| Compound | Symmetry | Case | Method | Result |
|---|---|---|---|---|
| GaAlAs2 | Cm | (010) surface plane, t_film = 4.0 Å | PBE+D3(BJ) | ionization potential 5.48 eV |
| NiIr2 | - | slab model of the (0001) surface, ~13 Å slab cut parallel to {111} of the cubic parent structure, with Pd occupying the outermost Ir sites | LDA (VWN) | density of states within about 0.2 eV of the Fermi energy 1.495 states/eV per atom; spin polarisation near the Fermi level -22.39 %; max. atomic spin moment ms 0.355 μ_B |